Calculations on CoNi3Si8 (R-3m) (+3.38% [1-100]/[11-20] shear strain) with GFN1-xTB (tight binding) yield an energy relative to the unstrained cell of 1.202 meV/atom and a shear stress of 0.704 GPa.
With DFT (r2SCAN), we obtain for CsCl-type LuHg (Pm-3m) a density of states within about 0.2 eV of the Fermi level of 0.572 states/eV per atom and a mean Fermi velocity of 6.311 10⁵ m/s.
Calculations on LaN3O6 (R3m) (ε_biax = -1.2% in the (0001) plane) with DFT (PBEsol) yield a lattice constant a of 10.19 Å, a lattice constant c of 4.324 Å, a density of 3.546 g/cm³, a mean distance to the nearest neighbour of 1.379 Å, a shortest distance from O to its first shell of neighbours of 1.249 Å and a longest distance from O to its first shell of neighbours of 1.265 Å.
Calculations on SnZnTe2 (I4/mcm) with LDA (VWN) yield a calculated band gap of 0.00 eV.